Na$_2$K$_3$RbAs$_2$ (space group P3m1, No. 156), neutral point defect Na$_{\mathrm{K}}$ (next to 4 As, 3 K, 3 Na and 1 Rb), 32 atoms per supercell, pure elements as reference
functional: PET-OMat-S (machine-learned potential)
formation energy: 0.05 eV

Ti3PtSe6 (space group R-3), neutral Pt-on-Se antisite, 30-atom cell, from the pure elements
functional: PET-OMat-S (machine-learned potential)
formation energy: 1.39 eV